- Ru6IrAg (P4/mmm): r2SCAN+D3(BJ)-ATM near-Fermi-level density of states (DOS, window half-width ≈ 0.4 eV) 1.122 states/eV per atom